Calculated properties

hexagonal TiBiS₂ (P6̄m2), applied [112̄0]–[0001] shear of +5.4%
functional: hybrid DFT (HSE06)
density of states within about 0.2 eV of the Fermi level: 0.150 states/eV per atom
spin polarisation near the Fermi level: 10.72 %
largest spin moment on one atom: 0.699 μB
energy relative to the unstrained cell: 1.712 meV/atom
shear stress: 0.487 GPa